An isolated 0.73 nm thick (100) slab of cubic PtAl in P213 (6-layer slab, both surfaces Al/Pt-terminated, cut 0.92 Å above the underlying Al/Pt layer, 4.2 H atoms/nm² ordered on the upper surface only, T = 300 K, transport along the lower-conductance in-plane <100> direction, atomic-sphere projection) was studied in DFT-r2SCAN, where its proportion of the total ballistic conductance G_bal on the Al and Pt atoms of plane 6 from the top equals 17.8 %.
A Zn atom (bonded to 5 O; to 4 O without the defect; 2.52 Å from the defect) at interstitial H (charge +1; as a hydroxyl; nearest metals Zn at 2.4 Å, In at 2.5 Å, Zn at 2.5 Å, In at 2.9 Å and Zn at 3.1 Å) in non-crystalline In-Zn oxide of metal composition In:Zn = 2:1 was studied in DFT-r2SCAN (remark: such values missed their lab check; a learned potential made the glass), where its C_Q (e²qQ/h) of ⁶⁷Zn equals -26.1 MHz and its electric field gradient asymmetry parameter equals 0.76.